Relaxed structures from a DFT study of the reaction Y-O-H* + SiCl4 → Y-O-SiCl3* + HCl (next cycle's ligand exchange; following O-H* + YCp3 → O-Y(C5H5)2* + CpH and then O-Y(C5H5)2* + H2O → O-Y(C5H5)(OH)* + CpH and then O-Y(C5H5)(OH)* + H2O → O-Y(OH)2* + CpH; the grafted Y is bonded to three O and one OH of the surface) on α-cristobalite SiO2(101) with 4.9 single silanols per nm²

They can include metastable forms, forms that only their symmetry keeps from distorting, and reference structures, such as a clean host or a free molecule. Many lattices were held, and may come from another functional. Learned potentials proposed many of the starting structures, and made any amorphous part.

A slab (4 Cl, 17 H, 66 O, 33 Si and 1 Y atoms), relaxed in r2SCAN+rVV10 with the first 40 atoms held:
121
Lattice="12.8567 0 0 -2.0524 12.6918 0 0 0 27.5" pbc="T T F"
H 7.08 2.814 6
H 3.353 5.987 6
H -0.375 9.16 6
H 8.755 12.333 6
H 1.73 0.184 6.474
H 10.859 3.357 6.474
H 7.132 6.53 6.474
H 3.405 9.703 6.474
O 5.86 1.102 7.332
O 2.133 4.275 7.332
O 11.262 7.448 7.332
O 7.535 10.621 7.332
Si 6.589 2.542 7.355
Si 2.862 5.715 7.355
Si -0.866 8.888 7.355
Si 8.264 12.061 7.355
Si 2.254 0.294 7.843
O 9.266 0.518 7.774
Si 11.383 3.467 7.843
O 5.539 3.691 7.774
Si 7.656 6.64 7.843
O 1.812 6.864 7.774
Si 3.929 9.813 7.843
O 10.942 10.037 7.774
O 0 2.816 7.898
O 9.129 5.989 7.898
O 5.402 9.162 7.898
O 1.675 12.335 7.898
Si 5.232 0.017 8.345
O 2.383 1.84 8.29
Si 1.505 3.19 8.345
O 11.512 5.013 8.29
Si 10.634 6.363 8.345
O 7.785 8.186 8.29
Si 6.907 9.536 8.345
O 4.058 11.358 8.29
O 7.806 2.577 8.414
O 4.078 5.75 8.414
O 0.351 8.923 8.414
O 9.48 12.096 8.414
Si 9.108 1.722 8.845
Si 5.38 4.894 8.849
O 10.408 2.677 8.866
O 6.68 5.852 8.863
Si 1.65 8.065 8.856
O 2.954 9.019 8.864
Si 10.777 11.236 8.853
O -0.774 12.189 8.866
O 5.303 0.632 9.832
O 10.66 7.011 9.82
O 6.878 10.191 9.829
O 1.531 3.782 9.853
O 8.922 1.141 10.342
O 5.2 4.313 10.339
O 10.533 10.654 10.338
O 1.457 7.486 10.351
Si 4.513 0.426 11.217
O 9.18 5.349 11.214
O 1.686 11.703 11.195
O 0.028 2.156 11.279
Si 0.878 3.54 11.311
Si 9.981 6.758 11.255
O 5.445 8.527 11.262
Si 6.237 9.933 11.285
O 3.56 1.69 11.467
O -0.106 4.786 11.633
O 8.96 7.963 11.59
O 5.211 11.129 11.7
Si 9.396 1.38 11.869
Si 5.65 4.536 11.877
Si 1.919 7.726 11.888
Si 11.047 10.839 11.865
O -0.346 10.2 12.031
O 7.128 3.928 12.141
O 10.834 0.724 12.165
O 9.519 2.943 12.239
O 5.774 6.103 12.246
O 3.384 7.099 12.151
O 2.039 9.292 12.244
O -1.69 12.403 12.25
O 5.634 0.429 12.428
Si 12.392 1.088 12.401
Si 8.675 4.315 12.361
O 11.136 6.752 12.385
Si 4.93 7.471 12.393
O 7.416 9.957 12.392
Si 1.174 10.664 12.362
O 1.995 3.487 12.484
Si 8.73 9.078 12.744
Si 4.978 12.338 12.729
O 8.284 0.643 12.797
Si 3.38 2.668 12.777
O 4.591 3.763 12.806
Si -0.38 5.921 12.754
O 0.864 6.95 12.845
O 10.004 10.066 12.837
O 8.919 4.997 13.825
O 1.376 11.338 13.786
O -0.257 1.718 13.888
O 5.153 8.129 13.865
O 3.369 1.787 14.095
H 9.834 4.963 14.145
O -0.746 5.228 14.185
H 6.064 8.125 14.191
O 8.371 8.35 14.157
H 0.622 1.614 14.273
H 8.731 7.467 14.305
O 4.579 11.858 14.257
H -0.285 4.415 14.418
H 4.975 11.106 14.71
Y 4.425 0.118 14.925
Cl 6.474 2.606 15.076
H 2.18 10.091 15.386
O 2.733 10.587 16.01
Cl 9.02 0.874 16.29
Si 7.192 1.603 16.706
O 6.165 0.364 16.924
H 2.26 10.577 16.852
Cl 3.267 0.394 17.251
H 5.334 0.483 17.456
Cl 7.252 2.838 18.294

A slab (4 Cl, 17 H, 66 O, 33 Si and 1 Y atoms), relaxed in r2SCAN+rVV10 with the first 40 atoms held:
121
Lattice="12.8567 0 0 -2.0524 12.6918 0 0 0 27.5" pbc="T T F"
H 7.08 2.814 6
H 3.353 5.987 6
H -0.375 9.16 6
H 8.755 12.333 6
H 1.73 0.184 6.474
H 10.859 3.357 6.474
H 7.132 6.53 6.474
H 3.405 9.703 6.474
O 5.86 1.102 7.332
O 2.133 4.275 7.332
O 11.262 7.448 7.332
O 7.535 10.621 7.332
Si 6.589 2.542 7.355
Si 2.862 5.715 7.355
Si -0.866 8.888 7.355
Si 8.264 12.061 7.355
Si 2.254 0.294 7.843
O 9.266 0.518 7.774
Si 11.383 3.467 7.843
O 5.539 3.691 7.774
Si 7.656 6.64 7.843
O 1.812 6.864 7.774
Si 3.929 9.813 7.843
O 10.942 10.037 7.774
O 0 2.816 7.898
O 9.129 5.989 7.898
O 5.402 9.162 7.898
O 1.675 12.335 7.898
Si 5.232 0.017 8.345
O 2.383 1.84 8.29
Si 1.505 3.19 8.345
O 11.512 5.013 8.29
Si 10.634 6.363 8.345
O 7.785 8.186 8.29
Si 6.907 9.536 8.345
O 4.058 11.358 8.29
O 7.806 2.577 8.414
O 4.078 5.75 8.414
O 0.351 8.923 8.414
O 9.48 12.096 8.414
Si 9.105 1.724 8.84
Si 5.38 4.894 8.847
O 10.411 2.671 8.869
O 6.68 5.852 8.863
Si 1.65 8.064 8.858
O 2.953 9.021 8.863
Si 10.78 11.237 8.862
O -0.774 12.193 8.864
O 5.284 0.62 9.842
O 10.655 7.009 9.822
O 6.909 10.183 9.825
O 1.528 3.774 9.855
O 8.867 1.156 10.331
O 5.199 4.297 10.329
O 1.458 7.486 10.353
O 10.578 10.692 10.371
Si 4.49 0.427 11.224
O 9.193 5.344 11.225
O 5.417 8.548 11.249
O 1.639 11.722 11.24
O 0.051 2.167 11.338
Si 0.883 3.561 11.32
Si 9.982 6.76 11.263
Si 6.23 9.939 11.263
O 3.574 1.714 11.497
O -0.112 4.801 11.617
O 8.956 7.966 11.592
O 5.212 11.167 11.588
Si 9.37 1.376 11.848
Si 5.669 4.55 11.857
Si 1.918 7.732 11.892
Si 11.037 10.873 11.92
O 10.802 0.677 12.058
O 7.136 3.921 12.115
O 3.383 7.101 12.148
O 9.523 2.929 12.248
O 5.796 6.125 12.182
O 2.025 9.3 12.235
O -0.359 10.252 12.162
O 5.618 0.398 12.446
Si 12.323 1.109 12.41
Si 8.679 4.307 12.367
O 11.137 6.762 12.393
Si 4.931 7.475 12.379
O 7.385 9.956 12.394
Si 1.186 10.675 12.435
O -1.735 12.432 12.35
O 2.011 3.541 12.481
Si 8.705 9.079 12.745
Si 4.989 12.311 12.684
O 8.278 0.63 12.792
Si 3.392 2.729 12.778
O 4.606 3.81 12.807
Si -0.381 5.924 12.756
O 0.861 6.954 12.844
O 9.967 10.081 12.848
O 8.892 4.996 13.827
O 1.488 11.352 13.845
O 12.407 1.841 13.868
O 5.165 8.093 13.86
O 3.408 1.876 14.12
H 9.766 4.886 14.227
O -0.713 5.197 14.177
H 6.081 8.141 14.167
O 8.341 8.345 14.153
O 4.619 11.721 14.171
H -0.311 4.332 14.32
H 8.697 7.46 14.298
H 11.846 1.489 14.568
Y 4.591 0.212 14.773
H 5.307 11.423 14.794
Cl 6.542 2.23 15.235
H 2.659 1.516 15.946
Cl 9.399 1.914 16.142
O 3.026 0.787 16.482
Cl 6.451 11.739 16.65
O 5.979 0.115 16.721
Si 7.535 0.972 16.692
H 3.283 1.156 17.334
H 3.998 12.027 17.286
Cl 7.41 1.706 18.606

A slab (17 H, 66 O, 32 Si and 1 Y atoms), relaxed in r2SCAN+rVV10 with the first 40 atoms held:
116
Lattice="12.8567 0 0 -2.0524 12.6918 0 0 0 27.5" pbc="T T F"
H 7.08 2.814 6
H 3.353 5.987 6
H -0.375 9.16 6
H 8.755 12.333 6
H 1.73 0.184 6.474
H 10.859 3.357 6.474
H 7.132 6.53 6.474
H 3.405 9.703 6.474
O 5.86 1.102 7.332
O 2.133 4.275 7.332
O 11.262 7.448 7.332
O 7.535 10.621 7.332
Si 6.589 2.542 7.355
Si 2.862 5.715 7.355
Si -0.866 8.888 7.355
Si 8.264 12.061 7.355
Si 2.254 0.294 7.843
O 9.266 0.518 7.774
Si 11.383 3.467 7.843
O 5.539 3.691 7.774
Si 7.656 6.64 7.843
O 1.812 6.864 7.774
Si 3.929 9.813 7.843
O 10.942 10.037 7.774
O 0 2.816 7.898
O 9.129 5.989 7.898
O 5.402 9.162 7.898
O 1.675 12.335 7.898
Si 5.232 0.017 8.345
O 2.383 1.84 8.29
Si 1.505 3.19 8.345
O 11.512 5.013 8.29
Si 10.634 6.363 8.345
O 7.785 8.186 8.29
Si 6.907 9.536 8.345
O 4.058 11.358 8.29
O 7.806 2.577 8.414
O 4.078 5.75 8.414
O 0.351 8.923 8.414
O 9.48 12.096 8.414
Si 9.106 1.721 8.846
Si 5.383 4.896 8.842
O 10.409 2.674 8.868
O 6.679 5.857 8.862
Si 1.65 8.062 8.854
O 2.951 9.022 8.863
Si 10.776 11.236 8.853
O -0.775 12.19 8.867
O 5.283 0.634 9.838
O 10.669 7.02 9.816
O 6.88 10.205 9.825
O 1.525 3.764 9.86
O 8.904 1.145 10.343
O 5.233 4.295 10.325
O 1.471 7.446 10.335
O 10.53 10.654 10.338
Si 4.507 0.441 11.234
O 9.224 5.342 11.21
O 1.657 11.734 11.229
Si 0.889 3.553 11.331
Si 10.001 6.762 11.255
O 5.415 8.58 11.256
Si 6.24 9.964 11.284
O 0.041 2.169 11.36
O 3.59 1.724 11.532
O -0.101 4.799 11.63
O 8.962 7.953 11.59
O 5.237 11.174 11.712
Si 5.709 4.577 11.845
Si 9.409 1.376 11.862
Si 1.949 7.711 11.864
Si 11.058 10.818 11.861
O -0.339 10.167 12.003
O 10.841 0.689 12.112
O 7.168 3.939 12.139
O 5.85 6.155 12.142
O 3.413 7.079 12.136
O 9.559 2.936 12.234
O 2.073 9.287 12.15
O -1.678 12.379 12.267
Si 12.391 1.056 12.425
Si 8.718 4.312 12.359
O 11.156 6.774 12.386
Si 4.954 7.481 12.365
O 7.424 9.96 12.386
Si 1.181 10.627 12.356
O 5.627 0.427 12.451
O 2.026 3.551 12.485
Si -0.36 5.94 12.75
Si 8.732 9.072 12.738
O 8.295 0.673 12.822
Si 3.43 2.776 12.786
O 4.625 3.874 12.792
O 0.891 6.957 12.836
O 10.013 10.05 12.838
Si 4.987 12.367 12.755
O 8.965 4.993 13.822
O 1.376 11.229 13.805
O 12.583 1.649 13.927
O 5.196 8.08 13.856
H 9.882 4.973 14.135
O 3.481 1.99 14.166
O -0.72 5.239 14.181
H 6.116 8.091 14.156
O 8.361 8.351 14.153
H 8.738 7.477 14.314
O 4.579 11.897 14.286
H -0.247 4.429 14.4
H 0.253 1.12 14.544
H 5.173 11.392 14.849
Y 4.336 0.092 14.865
H 2.272 1.495 15.225
O 1.96 0.664 15.67
H 1.966 0.827 16.619
O 2.781 12.675 16.832
H 2.972 12.476 17.745

A slab (3 Cl, 16 H, 66 O, 33 Si and 1 Y atoms), relaxed in r2SCAN+rVV10 with the first 40 atoms held:
119
Lattice="12.8567 0 0 -2.0524 12.6918 0 0 0 27.5" pbc="T T F"
H 7.08 2.814 6
H 3.353 5.987 6
H -0.375 9.16 6
H 8.755 12.333 6
H 1.73 0.184 6.474
H 10.859 3.357 6.474
H 7.132 6.53 6.474
H 3.405 9.703 6.474
O 5.86 1.102 7.332
O 2.133 4.275 7.332
O 11.262 7.448 7.332
O 7.535 10.621 7.332
Si 6.589 2.542 7.355
Si 2.862 5.715 7.355
Si -0.866 8.888 7.355
Si 8.264 12.061 7.355
Si 2.254 0.294 7.843
O 9.266 0.518 7.774
Si 11.383 3.467 7.843
O 5.539 3.691 7.774
Si 7.656 6.64 7.843
O 1.812 6.864 7.774
Si 3.929 9.813 7.843
O 10.942 10.037 7.774
O 0 2.816 7.898
O 9.129 5.989 7.898
O 5.402 9.162 7.898
O 1.675 12.335 7.898
Si 5.232 0.017 8.345
O 2.383 1.84 8.29
Si 1.505 3.19 8.345
O 11.512 5.013 8.29
Si 10.634 6.363 8.345
O 7.785 8.186 8.29
Si 6.907 9.536 8.345
O 4.058 11.358 8.29
O 7.806 2.577 8.414
O 4.078 5.75 8.414
O 0.351 8.923 8.414
O 9.48 12.096 8.414
Si 9.107 1.722 8.846
Si 5.379 4.896 8.84
O 10.408 2.677 8.867
O 6.682 5.851 8.863
Si 1.651 8.062 8.854
O 2.952 9.021 8.864
Si 10.778 11.238 8.854
O -0.775 12.192 8.866
O 5.292 0.63 9.839
O 1.528 3.779 9.85
O 10.661 6.992 9.831
O 6.881 10.205 9.824
O 8.916 1.154 10.348
O 5.191 4.292 10.316
O 1.468 7.446 10.333
O 10.551 10.672 10.35
Si 4.506 0.439 11.228
O 1.651 11.735 11.224
O 0.03 2.199 11.349
Si 0.888 3.58 11.317
O 9.215 5.364 11.305
Si 10.015 6.772 11.286
O 5.463 8.555 11.266
Si 6.246 9.962 11.287
O 3.59 1.727 11.506
O -0.094 4.832 11.611
O 8.993 7.982 11.602
O 5.221 11.157 11.702
Si 5.68 4.548 11.833
Si 9.406 1.37 11.873
Si 1.969 7.708 11.856
Si 11.068 10.849 11.877
O 10.849 0.705 12.131
O 7.137 3.87 12.065
O 5.861 6.119 12.149
O 3.433 7.073 12.101
O 2.082 9.286 12.136
O -0.333 10.197 12.054
O 9.533 2.929 12.278
O -1.676 12.41 12.292
Si 12.398 1.092 12.428
Si 8.662 4.288 12.371
O 11.174 6.78 12.412
Si 4.975 7.457 12.366
O 7.437 9.984 12.383
Si 1.206 10.631 12.365
O 5.614 0.4 12.458
O 2.019 3.555 12.469
Si 8.744 9.102 12.747
O 8.296 0.644 12.812
Si 3.407 2.759 12.778
O 4.61 3.853 12.797
Si -0.331 5.948 12.762
O 0.922 6.96 12.841
Si 4.984 12.343 12.761
O 10.021 10.085 12.854
O 8.864 4.986 13.843
O 1.437 11.231 13.813
O -0.203 1.618 13.95
O 5.177 8.041 13.863
O 3.428 1.939 14.132
H -0.242 2.566 14.12
O -0.55 5.193 14.191
H 6.086 8.133 14.177
O 8.377 8.377 14.16
H 8.762 7.506 14.314
O 4.606 11.86 14.288
H 11.403 5.224 14.521
H 8.473 4.504 14.584
Y 4.373 0.189 14.822
H 5.294 11.764 14.963
H 1.628 0.729 15.332
Cl 6.889 2.641 15.321
H -0.212 11.903 15.253
O 2.144 0.003 15.72
O 5.438 0.458 16.694
Cl 8.442 0.151 16.824
Si 6.736 1.305 16.918
Cl 6.826 2.38 18.627

A slab (3 Cl, 16 H, 66 O, 33 Si and 1 Y atoms), relaxed in r2SCAN+rVV10 with the first 40 atoms held:
119
Lattice="12.8567 0 0 -2.0524 12.6918 0 0 0 27.5" pbc="T T F"
H 7.08 2.814 6
H 3.353 5.987 6
H -0.375 9.16 6
H 8.755 12.333 6
H 1.73 0.184 6.474
H 10.859 3.357 6.474
H 7.132 6.53 6.474
H 3.405 9.703 6.474
O 5.86 1.102 7.332
O 2.133 4.275 7.332
O 11.262 7.448 7.332
O 7.535 10.621 7.332
Si 6.589 2.542 7.355
Si 2.862 5.715 7.355
Si -0.866 8.888 7.355
Si 8.264 12.061 7.355
Si 2.254 0.294 7.843
O 9.266 0.518 7.774
Si 11.383 3.467 7.843
O 5.539 3.691 7.774
Si 7.656 6.64 7.843
O 1.812 6.864 7.774
Si 3.929 9.813 7.843
O 10.942 10.037 7.774
O 0 2.816 7.898
O 9.129 5.989 7.898
O 5.402 9.162 7.898
O 1.675 12.335 7.898
Si 5.232 0.017 8.345
O 2.383 1.84 8.29
Si 1.505 3.19 8.345
O 11.512 5.013 8.29
Si 10.634 6.363 8.345
O 7.785 8.186 8.29
Si 6.907 9.536 8.345
O 4.058 11.358 8.29
O 7.806 2.577 8.414
O 4.078 5.75 8.414
O 0.351 8.923 8.414
O 9.48 12.096 8.414
Si 9.109 1.723 8.845
Si 5.38 4.894 8.847
O 10.409 2.678 8.865
O 6.679 5.853 8.862
Si 1.65 8.063 8.855
O 2.953 9.021 8.865
Si 10.778 11.236 8.854
O -0.775 12.191 8.866
O 5.286 0.625 9.842
O 1.53 3.799 9.843
O 10.659 7.016 9.817
O 6.874 10.188 9.83
O 8.93 1.152 10.347
O 5.207 4.292 10.33
O 1.455 7.464 10.34
O 10.547 10.659 10.344
Si 4.491 0.427 11.224
O 9.151 5.376 11.206
Si 9.966 6.777 11.248
O 1.648 11.716 11.224
O 0.035 2.162 11.26
Si 0.861 3.562 11.292
O 5.404 8.57 11.284
Si 6.222 9.96 11.289
O 3.562 1.706 11.498
O -0.143 4.792 11.605
O 8.956 7.995 11.57
O 5.221 11.186 11.677
Si 9.4 1.413 11.873
Si 5.653 4.552 11.865
Si 1.914 7.711 11.878
Si 11.042 10.849 11.877
O 3.376 7.08 12.144
O -0.358 10.205 12.08
O 10.835 0.758 12.186
O 9.525 2.978 12.232
O 7.121 3.932 12.156
O 5.787 6.128 12.176
O 2.033 9.282 12.199
O -1.695 12.417 12.255
Si 12.399 1.109 12.396
Si 8.665 4.342 12.361
O 11.117 6.765 12.383
Si 4.918 7.474 12.389
O 7.401 9.974 12.396
Si 1.176 10.646 12.388
O 5.602 0.407 12.458
O 1.98 3.536 12.461
Si -0.402 5.923 12.738
Si 8.716 9.092 12.739
Si 4.989 12.365 12.74
O 8.279 0.689 12.803
Si 3.363 2.729 12.774
O 4.58 3.809 12.803
O 0.849 6.942 12.829
O 9.985 10.089 12.845
O 8.91 5.038 13.817
O 1.411 11.289 13.82
O -0.219 1.762 13.871
O 5.135 8.065 13.882
O 3.314 1.885 14.12
H 9.819 4.993 14.149
O 8.37 8.341 14.142
H 0.685 1.704 14.209
O -0.761 5.21 14.161
H 8.682 7.433 14.248
H 6.048 8.136 14.191
O 4.625 11.859 14.266
H -0.339 4.365 14.352
Y 4.453 0.213 14.787
H 5.318 11.743 14.932
Cl 6.681 2.443 15.34
H 0.385 11.355 15.875
O 0.699 12.173 16.286
O 5.377 0.25 16.784
Cl 8.397 0.08 16.883
Si 6.644 1.158 16.974
H 1.07 11.956 17.15
Cl 6.702 2.266 18.665

A slab (3 Cl, 16 H, 66 O, 33 Si and 1 Y atoms), relaxed in r2SCAN+rVV10 with the first 40 atoms held:
119
Lattice="12.8567 0 0 -2.0524 12.6918 0 0 0 27.5" pbc="T T F"
H 7.08 2.814 6
H 3.353 5.987 6
H -0.375 9.16 6
H 8.755 12.333 6
H 1.73 0.184 6.474
H 10.859 3.357 6.474
H 7.132 6.53 6.474
H 3.405 9.703 6.474
O 5.86 1.102 7.332
O 2.133 4.275 7.332
O 11.262 7.448 7.332
O 7.535 10.621 7.332
Si 6.589 2.542 7.355
Si 2.862 5.715 7.355
Si -0.866 8.888 7.355
Si 8.264 12.061 7.355
Si 2.254 0.294 7.843
O 9.266 0.518 7.774
Si 11.383 3.467 7.843
O 5.539 3.691 7.774
Si 7.656 6.64 7.843
O 1.812 6.864 7.774
Si 3.929 9.813 7.843
O 10.942 10.037 7.774
O 0 2.816 7.898
O 9.129 5.989 7.898
O 5.402 9.162 7.898
O 1.675 12.335 7.898
Si 5.232 0.017 8.345
O 2.383 1.84 8.29
Si 1.505 3.19 8.345
O 11.512 5.013 8.29
Si 10.634 6.363 8.345
O 7.785 8.186 8.29
Si 6.907 9.536 8.345
O 4.058 11.358 8.29
O 7.806 2.577 8.414
O 4.078 5.75 8.414
O 0.351 8.923 8.414
O 9.48 12.096 8.414
Si 9.107 1.72 8.846
Si 5.38 4.896 8.841
Si 1.648 8.063 8.849
O 10.407 2.676 8.867
O 6.68 5.854 8.864
O 2.953 9.018 8.866
Si 10.78 11.238 8.852
O -0.774 12.194 8.865
O 5.308 0.628 9.839
O 1.538 3.784 9.847
O 10.631 6.997 9.83
O 6.887 10.196 9.827
O 8.921 1.128 10.338
O 5.201 4.305 10.324
O 1.435 7.45 10.325
O 10.578 10.668 10.348
Si 4.541 0.418 11.236
O 1.715 11.697 11.227
O 0.052 2.191 11.337
Si 0.907 3.574 11.317
O 9.241 5.368 11.346
Si 10.022 6.787 11.309
O 5.481 8.54 11.283
Si 6.278 9.944 11.298
O 3.606 1.689 11.522
O -0.078 4.816 11.626
O 9.004 7.99 11.659
O 5.237 11.129 11.716
Si 5.71 4.528 11.841
Si 1.976 7.67 11.835
Si 9.437 1.345 11.855
Si -1.74 10.849 11.867
O 3.445 7.015 12.002
O -0.284 10.189 12.041
O 10.881 0.676 12.1
O 7.167 3.853 12.053
O 9.567 2.904 12.239
O 5.88 6.098 12.198
O 2.129 9.241 12.162
Si 4.969 7.419 12.338
O -1.617 12.414 12.27
Si 12.426 1.076 12.408
Si 8.696 4.261 12.383
O 11.227 6.81 12.382
O 7.465 9.975 12.388
Si 1.257 10.599 12.366
O 5.65 0.388 12.468
O 2.049 3.544 12.458
O 8.335 0.624 12.812
Si 3.426 2.739 12.78
O 4.643 3.817 12.799
Si -0.319 5.942 12.767
Si 8.793 9.131 12.799
Si 5.02 12.326 12.768
O 0.964 6.923 12.851
O 10.072 10.113 12.855
O 1.504 11.19 13.816
O -0.188 1.597 13.935
O 8.9 4.889 13.873
O 5.195 7.956 13.861
O 3.433 1.93 14.141
H -0.294 2.538 14.121
O -0.578 5.2 14.193
H 4.611 8.649 14.184
O 8.61 8.513 14.281
O 4.664 11.818 14.295
H 11.383 5.308 14.533
H 7.778 8.062 14.459
H 8.502 4.407 14.607
Y 4.375 0.178 14.82
H 5.354 11.85 14.978
H 1.622 0.716 15.276
H -0.249 11.881 15.281
Cl 6.806 2.59 15.351
O 2.138 0.001 15.686
O 5.425 0.366 16.712
Cl 8.436 0.148 16.839
Si 6.696 1.252 16.946
Cl 6.755 2.313 18.663

A slab (3 Cl, 16 H, 66 O, 33 Si and 1 Y atoms), relaxed in r2SCAN+rVV10 with the first 40 atoms held:
119
Lattice="12.8567 0 0 -2.0524 12.6918 0 0 0 27.5" pbc="T T F"
H 7.08 2.814 6
H 3.353 5.987 6
H -0.375 9.16 6
H 8.755 12.333 6
H 1.73 0.184 6.474
H 10.859 3.357 6.474
H 7.132 6.53 6.474
H 3.405 9.703 6.474
O 5.86 1.102 7.332
O 2.133 4.275 7.332
O 11.262 7.448 7.332
O 7.535 10.621 7.332
Si 6.589 2.542 7.355
Si 2.862 5.715 7.355
Si -0.866 8.888 7.355
Si 8.264 12.061 7.355
Si 2.254 0.294 7.843
O 9.266 0.518 7.774
Si 11.383 3.467 7.843
O 5.539 3.691 7.774
Si 7.656 6.64 7.843
O 1.812 6.864 7.774
Si 3.929 9.813 7.843
O 10.942 10.037 7.774
O 0 2.816 7.898
O 9.129 5.989 7.898
O 5.402 9.162 7.898
O 1.675 12.335 7.898
Si 5.232 0.017 8.345
O 2.383 1.84 8.29
Si 1.505 3.19 8.345
O 11.512 5.013 8.29
Si 10.634 6.363 8.345
O 7.785 8.186 8.29
Si 6.907 9.536 8.345
O 4.058 11.358 8.29
O 7.806 2.577 8.414
O 4.078 5.75 8.414
O 0.351 8.923 8.414
O 9.48 12.096 8.414
Si 9.108 1.722 8.845
Si 5.38 4.894 8.848
O 10.409 2.677 8.866
O 6.679 5.853 8.863
Si 1.65 8.063 8.855
O 2.953 9.021 8.865
Si 10.778 11.236 8.853
O -0.775 12.191 8.866
O 5.29 0.629 9.839
O 1.529 3.795 9.846
O 10.657 7.018 9.817
O 6.877 10.19 9.83
O 8.927 1.145 10.345
O 5.209 4.294 10.332
O 1.455 7.465 10.341
O 10.546 10.653 10.341
Si 4.496 0.431 11.222
O 9.156 5.382 11.211
O 1.659 11.718 11.221
O 0.028 2.172 11.27
Si 0.864 3.564 11.299
Si 9.969 6.783 11.251
O 5.415 8.572 11.29
Si 6.23 9.963 11.289
O 3.564 1.707 11.499
O -0.128 4.803 11.618
O 8.96 8 11.58
O 5.228 11.19 11.674
Si 9.401 1.409 11.868
Si 5.661 4.552 11.865
Si 1.922 7.718 11.875
Si 11.051 10.85 11.869
O 3.383 7.081 12.136
O -0.35 10.204 12.067
O 10.834 0.747 12.178
O 9.533 2.976 12.214
O 7.129 3.932 12.152
O 5.793 6.128 12.18
O 2.046 9.288 12.193
O -1.686 12.42 12.235
Si 12.396 1.104 12.393
Si 8.673 4.338 12.359
O 11.123 6.773 12.382
Si 4.923 7.474 12.391
O 7.409 9.985 12.396
Si 1.182 10.649 12.384
O 5.61 0.418 12.454
O 1.985 3.529 12.47
Si -0.393 5.938 12.743
Si 8.724 9.104 12.744
Si 4.993 12.367 12.739
O 8.277 0.7 12.808
Si 3.372 2.727 12.776
O 4.589 3.807 12.803
O 0.858 6.957 12.834
O 9.996 10.096 12.845
O 8.922 5.014 13.821
O 1.41 11.29 13.816
O -0.23 1.733 13.879
O 5.128 8.064 13.886
O 3.343 1.884 14.125
H 9.835 4.977 14.146
H 0.676 1.689 14.211
O -0.759 5.242 14.173
H 6.037 8.145 14.202
O 8.373 8.367 14.153
H 8.713 7.474 14.288
O 4.612 11.865 14.257
H -0.283 4.44 14.414
Y 4.47 0.205 14.79
H 5.268 11.701 14.954
H 0.681 11.099 16.041
O 1.038 11.908 16.432
O 5.617 0.611 16.577
Cl 5.959 11.579 17.168
H 1.413 11.694 17.301
Si 6.418 0.051 17.798
Cl 3.172 11.488 18.93
Cl 7.172 1.453 19.048

A slab (3 Cl, 16 H, 66 O, 33 Si and 1 Y atoms), relaxed in r2SCAN+rVV10 with the first 40 atoms held:
119
Lattice="12.8567 0 0 -2.0524 12.6918 0 0 0 27.5" pbc="T T F"
H 7.08 2.814 6
H 3.353 5.987 6
H -0.375 9.16 6
H 8.755 12.333 6
H 1.73 0.184 6.474
H 10.859 3.357 6.474
H 7.132 6.53 6.474
H 3.405 9.703 6.474
O 5.86 1.102 7.332
O 2.133 4.275 7.332
O 11.262 7.448 7.332
O 7.535 10.621 7.332
Si 6.589 2.542 7.355
Si 2.862 5.715 7.355
Si -0.866 8.888 7.355
Si 8.264 12.061 7.355
Si 2.254 0.294 7.843
O 9.266 0.518 7.774
Si 11.383 3.467 7.843
O 5.539 3.691 7.774
Si 7.656 6.64 7.843
O 1.812 6.864 7.774
Si 3.929 9.813 7.843
O 10.942 10.037 7.774
O 0 2.816 7.898
O 9.129 5.989 7.898
O 5.402 9.162 7.898
O 1.675 12.335 7.898
Si 5.232 0.017 8.345
O 2.383 1.84 8.29
Si 1.505 3.19 8.345
O 11.512 5.013 8.29
Si 10.634 6.363 8.345
O 7.785 8.186 8.29
Si 6.907 9.536 8.345
O 4.058 11.358 8.29
O 7.806 2.577 8.414
O 4.078 5.75 8.414
O 0.351 8.923 8.414
O 9.48 12.096 8.414
Si 9.109 1.723 8.845
Si 5.38 4.894 8.847
O 10.409 2.677 8.866
O 6.679 5.853 8.863
Si 1.65 8.063 8.854
O 2.953 9.021 8.865
Si 10.778 11.236 8.854
O -0.775 12.191 8.866
O 5.289 0.626 9.841
O 1.528 3.797 9.845
O 10.66 7.016 9.817
O 6.874 10.188 9.831
O 8.927 1.152 10.346
O 5.207 4.294 10.331
O 1.454 7.464 10.34
O 10.55 10.656 10.343
Si 4.494 0.427 11.224
O 9.158 5.374 11.206
Si 9.969 6.776 11.248
O 1.653 11.716 11.222
O 0.035 2.165 11.268
Si 0.863 3.562 11.296
O 5.411 8.567 11.287
Si 6.227 9.958 11.291
O 3.565 1.706 11.499
O -0.137 4.795 11.614
O 8.956 7.991 11.573
O 5.223 11.181 11.683
Si 9.402 1.41 11.871
Si 5.657 4.551 11.865
Si 1.919 7.713 11.875
Si 11.048 10.847 11.875
O 3.38 7.078 12.137
O -0.352 10.204 12.08
O 10.836 0.75 12.176
O 9.529 2.975 12.231
O 7.126 3.931 12.153
O 5.791 6.126 12.181
O 2.041 9.284 12.195
O -1.69 12.415 12.249
Si 12.398 1.104 12.395
Si 8.67 4.338 12.36
O 11.12 6.767 12.383
Si 4.92 7.471 12.39
O 7.407 9.974 12.396
Si 1.183 10.647 12.387
O 5.606 0.406 12.456
O 1.985 3.535 12.463
Si -0.397 5.93 12.742
Si 8.722 9.091 12.741
Si 4.992 12.365 12.742
O 8.283 0.687 12.803
Si 3.368 2.728 12.776
O 4.585 3.808 12.803
O 0.853 6.949 12.831
O 9.991 10.087 12.844
O 8.913 5.034 13.816
O 1.421 11.29 13.818
O -0.23 1.743 13.877
O 5.128 8.063 13.884
O 3.322 1.885 14.122
H 9.823 4.989 14.148
O 8.378 8.344 14.146
H 0.673 1.688 14.217
O -0.76 5.229 14.17
H 6.04 8.134 14.198
H 8.686 7.435 14.251
O 4.628 11.866 14.27
H -0.309 4.405 14.388
Y 4.458 0.213 14.79
H 5.322 11.751 14.935
Cl 6.7 2.475 15.336
H 0.388 11.345 15.917
O 0.714 12.17 16.301
O 5.388 0.284 16.783
Cl 8.406 0.119 16.898
Si 6.652 1.196 16.972
H 1.075 11.976 17.174
Cl 6.702 2.312 18.66
